Simulation summary

When orthorhombic ordered Mg0.5Zn0.5S0.25Te0.75 in Pmm2, #25 (+1% uniaxial strain parallel to [100]) is calculated with OFR2, the cell volume per atom is 27.7 Å^3/atom.

When tetragonal ZnFeSe2 in P-4m2, #115 is calculated with r²SCAN+rVV10 (remark: not the ground state), the magnetization M is 1.00 μB/atom.

When orthorhombic WCoRu in Imm2, #44 is calculated with WC, the magnetization M is 0.42 μB/atom.

We ran SevenNet-0 (machine-learned potential) on orthorhombic LaLu3Se4F4 in Imm2, #44 and found that its formation energy per atom is -2.79 eV per atom.

When Mo2Cr3Fe in R-3m (+3% uniaxial strain along [11-20]) is calculated with PET-OMat-S (machine-learned potential), the lowest zone-centre optic mode frequency (negative when imaginary) is 123.0 1/cm.

When tetragonal W8Hg in I4/mmm, #139 (+1.2% uniaxial strain parallel to [001]) is calculated with CHGNet 0.3.0 (machine-learned potential), the lowest zone-centre optic mode frequency (negative when imaginary) is 49.65 1/cm.

We ran HSE06 on AlB3N2As2 in Cmm2 and found that its cell volume per atom is 10.5 Å^3/atom.

When orthorhombic WTiSiGe in Pmm2, #25 is calculated with r²SCAN+rVV10, the DOS near EF (about ±0.2 eV) is 0.367 states/eV per atom.